First-principles data

AuAgSb (F-43m), neutral Sb vacancy, 24-atom cell, from the pure elements by HSE (remark: doubtful: it includes the strain energy of another functional's geometry) => formation energy E_f 1.66 eV
Zr2NiP2 (P6_3/mmc) by PBEsol+DMFT => largest screened d-shell local moment in the paramagnetic phase 0.031 Bohr magnetons, largest equal-time local magnetic moment of any d shell 0.959 Bohr magnetons, m*/m_band 1.024
GeSiC3 (Cm), neutral Si antisite on the Ge site (SiGe) (4-fold site), periodic cell with 30 atoms by HSE => density of electronic states g(E) within roughly 0.4 eV on either side of the Fermi level 0.085 states/eV per atom
Li8TeS3 (Pm-3m) by GGA-PBEsol => bulk modulus B 37 GPa
NaTePO5 (P-1), N on the O site (NO) (site 5 of 5), 1 in every 20 substituted by r²SCAN => substitution energy 4.71 eV
Ba4GaTaO8 (Cmmm) by MACE-MPA-0 (machine-learned potential) => Voigt–Reuss–Hill shear modulus 45.76 GPa, E_Hill 118.2 GPa, ν (Hill average) 0.291
ScVB4 (P6/mmm), (11-20) surface, 4.5 Å film by HSE => work function φ 4.62 eV
ZrNbCGe (P-3m1) by SCAN+rVV10 (remark: doubtful: it includes the strain energy of another functional's geometry) => heat of formation -0.79 eV atom⁻¹
(110) Ba2Ta2O7 surface (C2/m), 18.6 Å thin film by revTPSS => ionization energy 6.05 eV
(100) CoPt3 surface (I4/mmm), 3.8 Å thin film by BEEF-vdW => density of electronic states g(E) within roughly 0.2 eV on either side of the Fermi level 1.553 states/eV per atom, degree of spin polarisation around E_F -49.94 %, highest spin moment of any atom 2.117 Bohr magnetons
Hf3Ir3GaGe2 (P-62m) by GGA-PBEsol => elastic stiffness c33 315.7 GPa, elastic stiffness c44 94.10 GPa, ν (Hill average) 0.298, polycrystalline longitudinal sound velocity 4.792 km s⁻¹, transverse wave speed c_T in a polycrystalline solid 2.570 km s⁻¹, Debye temperature (elastic) 338.2 K
HfS2, Nb on the Hf site (NbHf) in a sheet, 1 in every 16 substituted by HISS (remark: doubtful) => ionization energy 6.74 eV
AgCu5P (P4/mmm), neutral Ag antisite on the Cu site (AgCu) (12-fold site), 28-atom cell, μ_i = μ_i(pure element) by r²SCAN => formation energy E_f 0.15 eV
InGa3P2Sb2 (R3m) by r²SCAN => calculated electronic gap between occupied and empty levels 0.000 eV
Zn4S3Se (Cm), neutral Se vacancy (VSe) (site 1 of 2), periodic cell with 32 atoms by DD-r2SCANH => calculated max. energy gap near E_F 2.776 eV, calculated electronic gap between occupied and empty levels 2.776 eV
BiSO3F (P2_1/m) by SevenNet-0 (machine-learned potential) => bulk modulus B 43 GPa
MgCd2Zn3O6 (P31m) by r2SCAN+D3(BJ) => electron effective mass 0.20 mₑ
AlB3P2As2 (P3m1), (11-20) surface, 5.1 Å film by vdW-DF => ionization energy 5.33 eV
Mo4S7Te (P3m1), neutral S vacancy (VS) (site 1 of 7), periodic cell with 36 atoms by r2SCAN+D3(BJ) => avg. 1NN radial relaxation around the defect (+ outward, − inward) 0.003 angstrom, largest displacement of a host atom 0.095 angstrom
(110) TiNb surface (P4/mmm), 7.2 Å thin film by GGA-PBEsol => surface energy 2.19 J/m^2
KNdW2O8 (C2/m) by DD-r2SCANH => highest spin moment of any atom 2.701 Bohr magnetons
LaPtAs (I4_1md) by r²SCAN => a 4.242 angstrom, unit-cell edge length c 15.17 angstrom, ρ 9.952 g/cm^3, average distance from each atom to its closest neighbor 2.734 angstrom, shortest interatomic contact 2.475 angstrom
Hf3SSe2Te3 (R3) by r2SCAN+D3(BJ) => heat of formation -1.32 eV atom⁻¹
Zr2Pd2AlSb (I-42d) by HSE (remark: doubtful) => electron effective mass 0.51 mₑ
FeIr2Rh (I4/mmm) by HSE03 => calculated band-gap energy 0.00 eV
Fe3Sn7 (Im-3m), neutral interstitial C (C_i), periodic cell with 40 atoms by HSE => calculated electronic gap between occupied and empty levels 0.000 eV
Sc3Pd2Cu (P4/mmm) by SevenNet-l3i5 (machine-learned potential) => bulk modulus B 105 GPa
Pt9CuZn2 (P4/mmm) by HSE => bulk modulus B 235 GPa
Mg2Ni3Si Laves phase, neutral Ni antisite on the Si site (NiSi), 24-atom cell, μ_i = μ_i(pure element) by PET-OMat-S (machine-learned potential) => formation energy E_f 1.50 eV
CrRhNi2 (F222), neutral Ni vacancy (VNi) (site 2 of 2), periodic cell with 32 atoms by PBEsol+DMFT => largest screened d-shell local moment in the paramagnetic phase 1.897 Bohr magnetons, largest equal-time local magnetic moment of any d shell 2.795 Bohr magnetons
(11-20) LiSnBr3 surface (R3c), 14.4 Å thin film by r²SCAN => electron affinity χ 3.56 eV
Ti3MoC3N (Cm) by r²SCAN => volume 10.0 Å3/atom